Calculated properties

r2SCAN+SOC run on HfZr4Zn5 [P4/mmm] finished: mean density of states in a window of roughly ±0.2 eV centred on E_F = 0.223 states/eV per atom
PBEsol run on Al₂CuPd₆ [Fmmm], (1 0 0) facet, 6.0 Å slab (remark: doubtful) finished: mean density of states in a window of roughly ±0.2 eV centred on E_F = 0.399 states/eV per atom
r2SCAN run on Mo₃Nb₂Ta [P4/mmm], (1 1 0) facet, 4.5 Å slab finished: mean density of states in a window of roughly ±0.2 eV centred on E_F = 1.225 states/eV per atom
HSE06 run on SrAu2AgGe [Imm2], (100) surface, 8.8 Å film finished: mean density of states in a window of roughly ±0.2 eV centred on E_F = 0.311 states/eV per atom
r2SCAN run on Al₅Cu₄Rh [P4/m] finished: mean density of states in a window of roughly ±0.2 eV centred on E_F = 0.229 states/eV per atom
r2SCAN run on K₂N₂Cl [C2/m], (0 1 0) facet, 8.4 Å slab finished: mean density of states in a window of roughly ±0.2 eV centred on E_F = 0.640 states/eV per atom
r2SCAN run on InCu₃Au₂ [P-62m], (10-10) facet, 12.7 Å slab (remark: doubtful: the cells may differ in a second way, such as a distortion that only some of them made, so their differences needn't come from the stated change) finished: mean density of states in a window of roughly ±0.2 eV centred on E_F = 0.289 states/eV per atom
HSE06 run on SrPdAuAs2, (100) film, about 9 Å thick (on the ordered crystal's own axes), with Cu for the outermost Au finished: mean density of states in a window of roughly ±0.2 eV centred on E_F = 0.289 states/eV per atom
r2SCAN run on BiSn₂Au₃ [P2₁/m], (1 0 0) facet, 14.4 Å slab (remark: doubtful) finished: mean density of states in a window of roughly ±0.2 eV centred on E_F = 0.416 states/eV per atom
HSE06 run on Nb6WPd [I4/mmm], (100) surface, 6.9 Å film finished: mean density of states in a window of roughly ±0.2 eV centred on E_F = 0.981 states/eV per atom
PBEsol run on Ag₅Ti₂ [I4/mmm], (1 1 0) facet, 10.2 Å slab finished: mean density of states in a window of roughly ±0.2 eV centred on E_F = 0.718 states/eV per atom
HSE06 run on Pt4Au [I4/m], (100) surface, 9.4 Å film finished: mean density of states in a window of roughly ±0.2 eV centred on E_F = 1.036 states/eV per atom
PBEsol run on RhAs (rhodium monoarsenide) [Pnma] finished: mean density of states in a window of roughly ±0.2 eV centred on E_F = 0.484 states/eV per atom
PBEsol run on CoAl3 [P42/mnm], (100) surface, 9.3 Å film finished: mean density of states in a window of roughly ±0.2 eV centred on E_F = 0.520 states/eV per atom
LDA run on Co₂NbMg, film, in (110) orientation,, approximately 11 Å thick, with In on the outermost Mg sites finished: mean density of states in a window of roughly ±0.2 eV centred on E_F = 0.846 states/eV per atom, max. atomic spin moment m_s = 0.000 Bohr magnetons
WC run on IrRu [P-3m1], (10-10) facet, 9.4 Å slab finished: mean density of states in a window of roughly ±0.2 eV centred on E_F = 1.360 states/eV per atom
vdW-DF run on Mg2LaAs2, (10-11) film, about 10 Å thick (on the ordered crystal's own axes), with P for the outermost As finished: mean density of states in a window of roughly ±0.2 eV centred on E_F = 0.465 states/eV per atom
MS-PBEl run on L12 Rh₃Ti, (1 1 1) facet, 6.6 Å slab finished: mean density of states in a window of roughly ±0.2 eV centred on E_F = 1.105 states/eV per atom
PBEsol run on V2WB6 [P6/mmm] (remark: doubtful) finished: mean density of states in a window of roughly ±0.2 eV centred on E_F = 0.418 states/eV per atom
vdW-DF run on Al₅Zn₂Sr [Immm], (1 0 0) facet, 10.4 Å slab finished: mean density of states in a window of roughly ±0.2 eV centred on E_F = 0.332 states/eV per atom
optB88-vdW run on Al₄MgSr [P6/mmm], (10-10) facet, 16.1 Å slab finished: mean density of states in a window of roughly ±0.2 eV centred on E_F = 0.580 states/eV per atom
HSE06 run on GaZn₂Rh [P6₃/mmc], (11-20) facet, 10.4 Å slab finished: mean density of states in a window of roughly ±0.2 eV centred on E_F = 0.317 states/eV per atom
r2SCAN+SOC run on SnIn₄Te₅ [I4/mmm], (1 0 0) facet, 8.8 Å slab finished: mean density of states in a window of roughly ±0.2 eV centred on E_F = 0.405 states/eV per atom
GAM run on CoRh₂W, film, in (100) orientation,, ~8 Å slab cut parallel to {0001} of the hexagonal parent structure, with Ir occupying the outermost Co sites finished: mean density of states in a window of roughly ±0.2 eV centred on E_F = 0.823 states/eV per atom, spin polarization P close to the Fermi level = -21.82 %, max. atomic spin moment m_s = 1.424 Bohr magnetons
HISS run on Al₂Fe₃ [Fdd2], (1 0 0) facet, 8.6 Å slab (remark: doubtful: the cells may differ in a second way, such as a distortion that only some of them made, so their differences needn't come from the stated change) finished: mean density of states in a window of roughly ±0.2 eV centred on E_F = 0.189 states/eV per atom, spin polarization P close to the Fermi level = 16.88 %, max. atomic spin moment m_s = 3.137 Bohr magnetons
HSE06 run on MoTi₅ [P-1], (1 1 0) facet, 10.5 Å slab finished: mean density of states in a window of roughly ±0.2 eV centred on E_F = 0.863 states/eV per atom
r2SCAN run on Al₂Mn₂V₃ [R-3m], (10-11) facet, 3.5 Å slab (remark: doubtful) finished: mean density of states in a window of roughly ±0.2 eV centred on E_F = 0.643 states/eV per atom, spin polarization P close to the Fermi level = 15.30 %, max. atomic spin moment m_s = 4.111 Bohr magnetons
r2SCAN run on ScLa₂ [R32], (10-10) facet, 7.1 Å slab finished: mean density of states in a window of roughly ±0.2 eV centred on E_F = 1.620 states/eV per atom
PBEsol run on SnInAg [R3m] finished: mean density of states in a window of roughly ±0.2 eV centred on E_F = 0.421 states/eV per atom, mean Fermi velocity ⟨v_F⟩ = 10.68 10⁵ m/s, elastic modulus C11 = 58.03 GPa, elastic modulus C12 = 53.69 GPa, elastic modulus C13 = 61.50 GPa, elastic modulus C33 = 75.59 GPa
HISS run on Bi₄SnSc₅ [I4/m] finished: mean density of states in a window of roughly ±0.2 eV centred on E_F = 0.214 states/eV per atom
LDA run on SnIn₂Rh₂ [P-3m1], (10-10) facet, 11.5 Å slab finished: mean density of states in a window of roughly ±0.2 eV centred on E_F = 0.586 states/eV per atom
HISS+SOC run on InNi₂Lu₂ [P4/mbm], (1 0 0) facet, 3.6 Å slab finished: mean density of states in a window of roughly ±0.2 eV centred on E_F = 0.489 states/eV per atom